DFT results

When holes in the valence band of AgCuGa2Te2Se2 (C2, No. 5) is calculated with HSE06 + SOC, the Seebeck coefficient at room temperature and a carrier concentration of 1e+18 cm⁻³ is 400 μV K⁻¹, the Seebeck coefficient at room temperature and a carrier concentration of 1e+19 cm⁻³ is 222 μV K⁻¹, the Seebeck coefficient at room temperature and a carrier concentration of 1e+20 cm⁻³ is 102 μV K⁻¹ and the Seebeck coefficient at room temperature and a carrier concentration of 1e+21 cm⁻³ is 46 μV K⁻¹. We ran r2SCAN + SOC on holes in spinel MgRh2O4 (Fd-3m) (remark: The undoped crystal's own electrons and holes change the coefficient by 10 μV/K or more up to 10¹⁸ per cm³ at 900 K, and the second set's often at heavier doping and lower temperature too. Those values hang on the gap, and on giving electrons and holes the same relaxation time. r2SCAN usually makes a gap too narrow. HSE06 gives these bands a gap of 3.12 eV; The holes are so heavy that they may hop rather than move in bands, which the calculation assumes) and found that its Seebeck coefficient at room temperature and a carrier concentration of 1e+18 cm⁻³ is 793 μV K⁻¹, its Seebeck coefficient at room temperature and a carrier concentration of 1e+19 cm⁻³ is 595 μV K⁻¹, its Seebeck coefficient at room temperature and a carrier concentration of 1e+20 cm⁻³ is 397 μV K⁻¹ and its Seebeck coefficient at room temperature and a carrier concentration of 1e+21 cm⁻³ is 205 μV K⁻¹. We ran r2SCAN + SOC on n-type conduction in thallium(I) hexafluoroarsenate (R-3, No. 148) and found that its Seebeck coefficient at room temperature and a carrier concentration of 1e+18 cm⁻³ is -579 μV K⁻¹, its Seebeck coefficient at room temperature and a carrier concentration of 1e+19 cm⁻³ is -382 μV K⁻¹, its Seebeck coefficient at room temperature and a carrier concentration of 1e+20 cm⁻³ is -194 μV K⁻¹ and its Seebeck coefficient at room temperature and a carrier concentration of 1e+21 cm⁻³ is -61 μV K⁻¹. When holes in the valence band of BaPtSi (P2_13, No. 198) is calculated with r2SCAN + SOC (remark: The undoped crystal's own electrons and holes change the coefficient by 10 μV/K or more up to 10²¹ per cm³ at 300 K, up to 10²¹ at 600 K and up to 10²¹ at 900 K, and the second set's often at heavier doping and lower temperature too. Those values hang on the overlap, and on giving electrons and holes the same relaxation time. HSE06 gives these bands no gap), the Seebeck coefficient at room temperature and a carrier concentration of 1e+18 cm⁻³ is 5 μV K⁻¹, the Seebeck coefficient at room temperature and a carrier concentration of 1e+19 cm⁻³ is 5 μV K⁻¹, the Seebeck coefficient at room temperature and a carrier concentration of 1e+20 cm⁻³ is 5 μV K⁻¹ and the Seebeck coefficient at room temperature and a carrier concentration of 1e+21 cm⁻³ is 5 μV K⁻¹. When n-type conduction in strontium dioxide (C2/c, No. 15) is calculated with HSE06 + SOC, the Seebeck coefficient at room temperature and a carrier concentration of 1e+18 cm⁻³ is -548 μV K⁻¹, the Seebeck coefficient at room temperature and a carrier concentration of 1e+19 cm⁻³ is -352 μV K⁻¹, the Seebeck coefficient at room temperature and a carrier concentration of 1e+20 cm⁻³ is -180 μV K⁻¹ and the Seebeck coefficient at room temperature and a carrier concentration of 1e+21 cm⁻³ is -115 μV K⁻¹. We ran r2SCAN + SOC on holes in the valence band of PdP2O6 (Pmna, No. 53) (remark: The holes are so heavy that they may hop rather than move in bands, which the calculation assumes) and found that its Seebeck coefficient at room temperature and a carrier concentration of 1e+18 cm⁻³ is 782 μV K⁻¹, its Seebeck coefficient at room temperature and a carrier concentration of 1e+19 cm⁻³ is 583 μV K⁻¹, its Seebeck coefficient at room temperature and a carrier concentration of 1e+20 cm⁻³ is 385 μV K⁻¹ and its Seebeck coefficient at room temperature and a carrier concentration of 1e+21 cm⁻³ is 187 μV K⁻¹. We ran r2SCAN + SOC on holes in the valence band of monoclinic digallium trisulfide (Cc, No. 9) and found that its Seebeck coefficient at room temperature and a carrier concentration of 1e+18 cm⁻³ is 620 μV K⁻¹, its Seebeck coefficient at room temperature and a carrier concentration of 1e+19 cm⁻³ is 423 μV K⁻¹, its Seebeck coefficient at room temperature and a carrier concentration of 1e+20 cm⁻³ is 237 μV K⁻¹ and its Seebeck coefficient at room temperature and a carrier concentration of 1e+21 cm⁻³ is 84 μV K⁻¹. We ran r2SCAN + SOC on holes in the valence band of barium diazide (P2_1/m, No. 11) (remark: The holes are so heavy that they may hop rather than move in bands, which the calculation assumes) and found that its Seebeck coefficient at room temperature and a carrier concentration of 1e+18 cm⁻³ is 684 μV K⁻¹, its Seebeck coefficient at room temperature and a carrier concentration of 1e+19 cm⁻³ is 486 μV K⁻¹, its Seebeck coefficient at room temperature and a carrier concentration of 1e+20 cm⁻³ is 290 μV K⁻¹ and its Seebeck coefficient at room temperature and a carrier concentration of 1e+21 cm⁻³ is 124 μV K⁻¹.